Calculated properties

gas-phase dissociation BH2(OMe)⁺ → BH(OMe) + H⁺ by ωB97M-V//ωB97X-D3(BJ) (remark: not checked against measurements) => dissociation energy at 0 K 7.63 eV
gas-phase dissociation HfF4(AsH3)⁻ → HfF3(AsH3)⁻ (as loosely held pieces) + F by ωB97M-V//ωB97X-D3(BJ) (remark: not checked against measurements) => dissociation energy at 0 K 6.08 eV
gas-phase NH₂ elimination from Ge(NH₂)⁺ leaving bare Ge⁺ by ωB97M-V//ωB97X-D3(BJ) (remark: not checked against measurements) => dissociation energy at 0 K 4.53 eV
removal of one neutral fluorine atom from GeF₃(OH)⁺ in vacuum to leave GeF₂(OH)⁺ by ωB97M-V//ωB97X-D3(BJ) (remark: not checked against measurements) => dissociation energy at 0 K 1.96 eV
loss of F⁺ from gas-phase CF₃SO₃H⁺ leaving neutral CF₂SO₂OH, parent molecule: trifluoromethanesulfonic acid by ωB97M-V//ωB97X-D3(BJ) (remark: not checked against measurements) => dissociation energy at 0 K 11.23 eV
gas-phase dissociation IrMeCl2⁻ → IrMeCl⁻ (rearranged) + Cl by ωB97M-V//ωB97X-D3(BJ) (remark: not checked against measurements; unsure, as CCSD(T) disagrees; a ground state's spin is unsure) => dissociation energy at 0 K 4.15 eV
removal of one neutral chlorine atom from SiF₂Cl₂⁺ in vacuum to leave SiF₂Cl⁺ by ωB97M-V//ωB97X-D3(BJ) (remark: not checked against measurements) => dissociation energy at 0 K 1.50 eV
the gas-phase dissociation Li(allyl)⁺ → Li + allyl⁺ by ωB97M-V//ωB97X-D3(BJ) (remark: not checked against measurements) => dissociation energy at 0 K 3.74 eV
the gas-phase dissociation RuHF3⁻ → RuHF2⁻ + F by ωB97M-V//ωB97X-D3(BJ) (remark: not checked against measurements) => dissociation energy at 0 K 4.32 eV
gas-phase dissociation Te(SiMe3)F⁻ (rearranged) → Te(SiMe3) + F⁻ by ωB97M-V//ωB97X-D3(BJ) (remark: not checked against measurements) => dissociation energy at 0 K 2.04 eV
gas-phase dissociation SiF3(OSiMe3)⁻ → SiF2(OSiMe3)⁻ + F by ωB97M-V//ωB97X-D3(BJ) (remark: not checked against measurements; the ion is at best metastable; a dipole-bound anion wouldn't show in this basis) => dissociation energy at 0 K 4.18 eV
gas-phase dissociation Zn(OAc)2⁺ (rearranged) → Zn(OAc)⁺ + OAc by ωB97M-V//ωB97X-D3(BJ) (remark: not checked against measurements) => dissociation energy at 0 K 2.55 eV
gas-phase dissociation SiH2(thf)⁻ (in loosely held pieces) → SiH(thf)⁻ (as loosely held pieces) + H, thf: tetrahydrofuran by ωB97M-V//ωB97X-D3(BJ) (remark: not checked against measurements) => dissociation energy at 0 K 3.15 eV
loss of F⁺ from gas-phase CF₂BrCF₂Br⁺ leaving neutral CF₂BrCFBr, parent molecule: 1,2-dibromotetrafluoroethane by ωB97M-V//ωB97X-D3(BJ) (remark: not checked against measurements) => dissociation energy at 0 K 11.81 eV
dissociation of HfOI⁻ into HfI and O⁻ in the gas phase by ωB97M-V//ωB97X-D3(BJ) (remark: not checked against measurements) => dissociation energy at 0 K 8.07 eV
gas-phase dissociation GaCl(NMe2)⁻ → GaCl⁻ + NMe2 by ωB97M-V//ωB97X-D3(BJ) (remark: not checked against measurements) => dissociation energy at 0 K 2.99 eV
the gas-phase dissociation Ge(vinyl)3⁻ → Ge(vinyl)2⁻ + C2H3 by ωB97M-V//ωB97X-D3(BJ) (remark: not checked against measurements) => dissociation energy at 0 K 2.97 eV
gas-phase dissociation SiH3(dmp)⁺ (rearranged) → SiH3 + dmp⁺ (rearranged), dmp: 3-dimethylaminopropyl by ωB97M-V//ωB97X-D3(BJ) (remark: not checked against measurements) => dissociation energy at 0 K 0.95 eV
gas-phase dissociation FeCp(OH)⁺ → FeCp + OH⁺ by ωB97M-V//ωB97X-D3(BJ) (remark: not checked against measurements; a ground state's spin is unsure; spin-contaminated) => dissociation energy at 0 K 9.65 eV
gas-phase dissociation HfCpH⁻ → HfCp⁻ + H by ωB97M-V//ωB97X-D3(BJ) (remark: not checked against measurements) => dissociation energy at 0 K 3.17 eV
gas-phase dissociation Rh(CO)(PMe3)⁺ → Rh(PMe3) + CO⁺ by ωB97M-V//ωB97X-D3(BJ) (remark: not checked against measurements) => dissociation energy at 0 K 9.68 eV
gas-phase dissociation CH2(SiMe3)2⁺ → (CH3)2SiCH2Si(CH3)3 + CH3⁺, parent molecule: bis(trimethylsilyl)methane by ωB97M-V//ωB97X-D3(BJ) (remark: not checked against measurements) => dissociation energy at 0 K 5.02 eV
Te(SiH₃)Cl⁺ → TeCl⁺ + SiH₃ (gas phase) by ωB97M-V//ωB97X-D3(BJ) (remark: not checked against measurements) => dissociation energy at 0 K 2.97 eV
Re + F⁻ dissociation channel of gas-phase ReF⁻ by ωB97M-V//ωB97X-D3(BJ) (remark: not checked against measurements; includes a large, rough spin-orbit shift) => dissociation energy at 0 K 2.30 eV